Task: estimate the r²SCAN result for Ca2 Ga1 Pd1 (P2<sub>1</sub>/m).
Answer: local magnetic moment on Pd 0.06 Bohr magnetons and local magnetic moment on Ga 0.05 Bohr magnetons

Task: estimate the r²SCAN result for Fe3Ir (R-3m).
Answer: local magnetic moment on Fe 3.01 Bohr magnetons and local magnetic moment on Ir 0.85 Bohr magnetons

Q: What does r²SCAN give for Fe5PdPt6 (Cmmm)?
A: The local magnetic moment on Pd is 0.32 Bohr magnetons.

Q: What does r²SCAN give for Zr2Mn3Ge (C2/m)?
A: The local magnetic moment on Zr is -0.45 Bohr magnetons.

Q: What does r²SCAN give for B2 O6 Pb1 Pu1 (R-3)?
A: The local magnetic moment on Pu is 3.60 Bohr magnetons.

Q: What does r²SCAN give for H7 K4 O18 P4 Ru2 (P2<sub>1</sub>/c)?
A: The local magnetic moment on Ru is 1.06 Bohr magnetons.

Task: estimate the r²SCAN result for Ag1 Li4 S8 U3 (R-3m).
Answer: local magnetic moment on U 2.13 Bohr magnetons

Q: What does r2SCAN+U give for SrLa2Mn2O7 (I4/mmm)?
A: The local magnetic moment on Mn is 3.45 Bohr magnetons.